DFT results

crystal  space group  system  method  remark  result
AlN(0001), with three F for every four top Al atoms  -  surface Al atom (bonded to 3 N and F; 1.8 Å below the adsorbate-free surface's top heavy atom; one of 2 alike) beside intact adsorbed EtOH, coverage 1.00 per nm²  r²SCAN on r²SCAN+rVV10 geometries  the slab has an unscreened polarization field; a bond of the surface opens  Q_Bader of Al (ground state) 2.42 e; Bader charge on Al in the core-hole state, including the charge of the hole 2.66 e
alpha-Al2O3  R-3c  point defect C_O, charge +4, atom: Al with 5 O at 1.73 to 2.26 Å and 1 C at 2.16 Å, 2.1 Å from the defect  DFT-r2SCAN  metastable, as the same atoms form a lower defect  QTAIM atomic charge of Al in the ground state 2.48 e; shift in the QTAIM atomic charge of Al from its value in the defect-free crystal -0.03 e